{"compound": "α-cristobalite SiO2(101) with 4.9 single silanols per nm²", "system": "gain peak (mostly the O-H stretch of OH bonded to Si) in the infrared difference spectrum (after less before, reacting groups only, field normal to the surface, 20 cm-1 line width) of the step O-SiMe3* + AlMe3 → O-AlMe2* + SiMe4 (earlier: SiMe3(NMe2) binds at O-H and loses NMe2 as HNMe2), 1.6 nm² cell", "method": "r2SCAN+rVV10", "remark": "not checked against measurements; the product may have lower forms", "per-cell gain in infrared absorption intensity, given as that of one equally tall line [km/mol]": 52}
{"compound": "Ge(100)-(2×1), with one SH and one H on each dimer, and every SH on the same side of the row", "system": "gain peak (mostly the rock of CH3 bonded to N; the 2nd highest in wavenumber of 3 such) in the infrared difference spectrum (after less before, reacting groups only, field normal to the surface, 20 cm-1 line width) of the step S-H* + Hf(NMe2)4 → S-Hf(NMe2)3* + HNMe2, 1.3 nm² cell", "method": "r2SCAN+rVV10", "remark": "not checked against measurements; the product may have lower forms", "per-cell gain in infrared absorption intensity, given as that of one equally tall line [km/mol]": 5.4}
{"compound": "Ru(0001)-(2×2)-O (hcp hollow, 1/4 ML)", "system": "gain peak (mostly the symmetric C-H stretch of CH3 bonded to O) in the infrared difference spectrum (after less before, reacting groups only, field normal to the surface, 20 cm-1 line width) of the step MeOH → OMe* + H* (MeOH dissociates at a bond to H), computational cell 1.0 nm² in area", "method": "r2SCAN+rVV10", "remark": "not checked against measurements; the product may have lower forms", "per-cell gain in infrared absorption intensity, given as that of one equally tall line [km/mol]": 18}
{"compound": "bare Ir(111)", "system": "gain peak (mostly the antisymmetric deformation of CH3 bonded to N; the higher in wavenumber of 2 such) in the infrared difference spectrum (after less before, reacting groups only, field normal to the surface, 20 cm-1 line width) of the step Hf(NMe2)4 → Hf(NMe2)3* + NMe2*, 1.0 nm² cell", "method": "r2SCAN+rVV10", "remark": "not checked against measurements; the product may have lower forms", "per-cell gain in infrared absorption intensity, given as that of one equally tall line [km/mol]": 8.1}
{"compound": "bare Si(001) slab with the (2×1) reconstruction", "system": "gain peak (mostly the Ge-H stretch of GeH bonded to three Si) in the infrared difference spectrum (after less before, reacting groups only, field normal to the surface, 20 cm-1 line width) of the step SiH2Cl2(g) → SiHCl2* + H* (at neighbouring atoms of two dimers in one row (bare Ge and bare Ge)), computational cell 2.4 nm² in area", "method": "r2SCAN+rVV10", "remark": "not checked against measurements; the product may have lower forms", "per-cell gain in infrared absorption intensity, given as that of one equally tall line [km/mol]": 15}
{"compound": "aminated monoclinic-phase HfO2(001) surface with 3.8 nm⁻² bridging NH2 plus 3.8 nm⁻² bridging OH", "system": "gain peak (mostly the scissor of NH2 bonded to two Hf) in the infrared difference spectrum (after less before, reacting groups only, field normal to the surface, 20 cm-1 line width) of the step N-H* + HfCl4 → N-HfCl3* + HCl, computational cell 1.1 nm² in area", "method": "r2SCAN+rVV10", "remark": "not checked against measurements; the product may have lower forms", "per-cell gain in infrared absorption intensity, given as that of one equally tall line [km/mol]": 5.4}
{"compound": "bare TiO2(101) (anatase)", "system": "gain peak (mostly the Mo-O stretch of O bonded to Mo) in the infrared difference spectrum (after less before, reacting groups only, field normal to the surface, 20 cm-1 line width) of the step MoO2Cl2 → MoO2Cl* + Cl*, computational cell 1.2 nm² in area", "method": "r2SCAN+rVV10", "remark": "not checked against measurements; the product may have lower forms", "per-cell gain in infrared absorption intensity, given as that of one equally tall line [km/mol]": 53}
{"compound": "Mo(110) (clean)", "system": "gain peak (mostly the umbrella of CH3 bonded to three Mo) in the infrared difference spectrum (after less before, reacting groups only, field normal to the surface, 20 cm-1 line width) of the step OMe* → O* + CH3* (earlier: OMe is adsorbed alone), computational cell 1.1 nm² in area", "method": "r2SCAN+rVV10", "remark": "not checked against measurements; the product may have lower forms", "per-cell gain in infrared absorption intensity, given as that of one equally tall line [km/mol]": 9.7}
{"compound": "adsorbate-free Si0.25Ge0.75(001)-2×1", "system": "gain peak (mostly the antisymmetric P-H stretch of PH2 bonded to Si) in the infrared difference spectrum (after less before, reacting groups only, field normal to the surface, 20 cm-1 line width) of the step PH3(g) → PH2* + H* (at the two atoms of one dimer (bare Si and bare Si)), computational cell 2.5 nm² in area", "method": "r2SCAN+rVV10", "remark": "not checked against measurements; the product may have lower forms", "per-cell gain in infrared absorption intensity, given as that of one equally tall line [km/mol]": 2.9}
{"compound": "clean Si0.5Ge0.5(001)-2×1", "system": "gain peak (mostly the scissor of BH2 bonded to Si) in the infrared difference spectrum (after less before, reacting groups only, field normal to the surface, 20 cm-1 line width) of the step BH3(g) → BH2* + H* (at the two atoms of one dimer (bare Si and bare Si)), 2.5 nm² cell", "method": "r2SCAN+rVV10", "remark": "not checked against measurements; the product may have lower forms", "per-cell gain in infrared absorption intensity, given as that of one equally tall line [km/mol]": 12}